DFT results

Compound & Symmetry & System & Method & Remark & Result \\
\hline
Cs4RbCuSb2 & R-3m & (10-10) surface, 9.1 Å film & r²SCAN & - & mean nearest-neighbour distance 3.266 Å; extent of the slab's atomic coordinates along the surface normal 12.01 Å; smallest interatomic separation 2.492 Å \\
Pd6Au5Al & Immm & (001) surface, 18.7 Å film & r²SCAN & - & mean density of states in a window of roughly ±0.2 eV centred on E_F 0.301 states/eV per atom \\
La4NiPt5Mn2Si8 & Fmm2 & - & HSE06 & - & mean density of states in a window of roughly ±0.4 eV centred on E_F 0.343 states/eV per atom; spin polarisation of the electronic states near the Fermi level 1.51 %; maximum site-projected spin moment 4.192 μB; energy of mixing ΔE_mix (reference states: La₂Ni₃MnSi₄ and La₂Pt₃MnSi₄, both in space group P-4m2) -7.986 meV/atom \\
MgLa₂PtO₆ & P2₁/c & (010)-oriented surface, film 5.6 angstroms in thickness & HSE06 & - & γ_surf 1.5 J/m^2 \\
CoNi₄ & R-3m & - & MEAM (force field) & - & softest optical mode frequency at q = 0 (negative if unstable) 91.78 1/cm \\
Ta3Nb4Rh & - & (110) film, about 9 Å thick, with Mo for the outermost Nb & HISS & - & mean density of states in a window of roughly ±0.2 eV centred on E_F 0.706 states/eV per atom \\
SrAuBi2 & - & (100) film, about 7 Å thick (on the ordered crystal's own axes), with Eu for the outermost Sr & BEEF-vdW & - & total magnetic moment per atom 1.2 μB/atom \\
Nb₅CrCN₅ & Pm & Ta atom occupying a Nb lattice site (TaNb) (site 2 of 5), 1 out of 10 & r²SCAN & not the ground state & mean density of states in a window of roughly ±0.4 eV centred on E_F 0.371 states/eV per atom; spin polarisation of the electronic states near the Fermi level 6.23 %; net spin magnetization integrated over the cell 6.055 μB; maximum site-projected spin moment 2.765 μB \\
Ti₃NbCo₄ & P4/mmm & - & r²SCAN & - & mean density of states in a window of roughly ±0.4 eV centred on E_F 1.023 states/eV per atom \\
Hf₂PtNiSi₂ & R3m & (11-20)-oriented surface, film 8.3 angstroms in thickness & PBEsol & - & γ_surf 2.3 J/m^2 \\
Be₂Hf & P6/mmm & (11-20)-oriented surface, film 11.3 angstroms in thickness & r²SCAN & - & mean nearest-neighbour distance 2.327 Å; extent of the slab's atomic coordinates along the surface normal 9.367 Å; smallest interatomic separation 2.159 Å \\
YMn₂GeSi & I4mm & (100)-oriented surface, film 7.7 angstroms in thickness & r²SCAN & - & total magnetic moment per atom 0.9 μB/atom \\